Na at the Σ3 (111)[1-10] symmetric tilt grain boundary in fcc Cu (one solute atom per 0.66 nm²) was studied in RPBE (remark: only its sign in r2SCAN was checked against measurements), where its Rice-Wang embrittlement energy per solute atom, signed negative for embrittlers and positive for cohesion enhancers, solute not redistributed after cleavage equals -1.68 eV.